According to r²SCAN with half a core hole, an O atom (neighbours Ga at 1.87 Å (which has 4 O), Zn at 2.01 Å (4 O), In at 2.09 Å (5 O); 2.37 Å from the defect) at an O vacancy (charge +2; the missing O was bonded to 2 In and 1 Zn; nearest metals Zn at 2.1 Å, In at 2.4 Å, In at 2.4 Å, Zn at 3.0 Å and In at 3.3 Å) in amorphous 5:1:6 indium-gallium-zinc oxide (1 eV broadening, energy scale calibrated to ZnO's measured peak) (remark: not checked against measurements; a learned potential made the glass; includes a lasting rearrangement of the glass) has a peak cross-section of the O K-edge absorption (1st of 3 peaks) of 0.76 Mb, a peak cross-section of the O K-edge absorption (2nd of 3 peaks) of 1.38 Mb and a peak cross-section of the O K-edge absorption (3rd of 3 peaks) of 0.51 Mb.
According to harmonic transition-state theory on rev-vdW-DF2, the reaction Al(CH3)Cl* → AlCl* + CH3* on Mo(110) (remark: this method missed its lab check on barriers; a pose with a barely broken bond is lower) has a log10 of the forward rate constant in s⁻¹ (200 °C) of 9.9, a log10 of the forward rate constant in s⁻¹ (300 °C) of 10.2 and a log10 of the forward rate constant in s⁻¹ (400 °C) of 10.5.
According to r2SCAN, an In atom (neighbours O at 2.06, 2.08, 2.19 and 2.27 Å; H at 1.85 Å; nearest metal In at 3.13 Å; 1.85 Å from the defect) at an O vacancy holding two H (charge +2; as one H on metal and a hydroxyl; the missing O was bonded to 2 In and 1 Zn; nearest metals In at 2.0 Å, In at 2.3 Å, Zn at 2.7 Å, Ga at 3.4 Å and Ga at 3.6 Å) in amorphous InGaZnO$_{4}$ (remark: such values missed their lab check, which had only other elements; a learned potential made the glass; the structure isn't a minimum in HSE06) has a quadrupole coupling C_Q of ¹¹⁵In of -164 MHz and a field-gradient asymmetry η of 0.47.
At the rev-vdW-DF2//r²SCAN+rVV10 level, the removal of one surface atom as SiCl(g) on H-terminated Si(100)-(2×1), one H per dimer atom, after substituting Cl for 5.1 H per nm² (1.18 nm² cell) (remark: not checked against measurements; an upper bound) shows a removal energy (at the easiest site found, with any ligands taken from the surface) of 5.70 eV.